First-principles data

Formula & Space group & Functional & Result \\
\hline
intermetallic CaNi4Ga8 & I4/mmm & DFT-r2SCAN & field gradient Vzz (Ca) 1.47 ×10²¹ V/m²; field gradient's asymmetry (Ca) 0.00; quadrupole coupling size (Ca) 1.45 MHz; highest NQR line (Ca) 0.310 MHz; field gradient Vzz (Ni) -2.68 ×10²¹ V/m²; field gradient's asymmetry (Ni) 0.23 \\
Ti2Ru5GaB2 (titanium ruthenium gallium boride) & P4/mbm & DFT-r2SCAN & colour CIELAB (L*) 78; colour CIELAB (a*) 2; colour CIELAB (b*) 0.00; colour CIELAB (C*) 2 \\
intermetallic Ca3Mg4Pt4 & Immm & DFT-r2SCAN & mean Bader basin volume (Ca) 14.0 Å³; mean Bader basin volume (Mg) 7.0 Å³; mean Bader basin volume (Pt) 40.6 Å³ \\
intermetallic Zn2Ga7Al2 & C2/m & DFT-r2SCAN & absorption of a small sphere in water (400 to 700 nm) 3.8 μm²/μm³; absorption of a small sphere in water (700 to 1350 nm) 1.2 μm²/μm³ \\
IrSnAs & P21/c & DFT-r2SCAN & electrons per atom (filled shells, Ir 5d) 8.1; band centre from the Fermi level (filled shells, Ir 5d) -2.89 eV; electrons per atom (filled shells, Sn 5s) 1.5; band centre from the Fermi level (filled shells, Sn 5s) -6.88 eV; electrons per atom (filled shells, Sn 5p) 2.4; band centre from the Fermi level (filled shells, Sn 5p) -3.03 eV \\
TaNb14Au & P4/mmm & DFT-r2SCAN & unscreened plasma energy of free electrons 6.20 eV; lowest plasmon 12.20 eV; plasmonic quality −ε1/ε2 at 633 nm 0.43; sunlight absorbed by an opaque piece 31 %; daylight through a 10 nm film 19 %; width of hyperbolic range 0.00 eV \\
FeTiF6 & C2 & r2SCAN+U & energy above hull 9 meV/atom; density 3.55 g/cm³ \\
Cs3Ag2ZnF9 (cesium silver zinc fluoride) & P4/mmm & DFT-r2SCAN & wavelength (dip in reflectance) 490 nm; reflectance (dip in reflectance) 0.0 % \\
Ca4ZrTa3N8 & R-3m & DFT-r2SCAN & resistivity times mean free path along worst axis 21.5 ×10⁻¹⁶ Ω m² \\
BiGaO3 (bismuth gallium oxide) & Pmc21 & DFT-r2SCAN & bulk modulus 104 GPa \\
intermetallic AuZn15 & P-6m2 & DFT-r2SCAN & states at Fermi level with spin-orbit coupling 0.16 per eV per atom \\
intermetallic Y2RuAu & P4/mmm & DFT-r2SCAN & states at the Fermi level 0.51 per eV per atom \\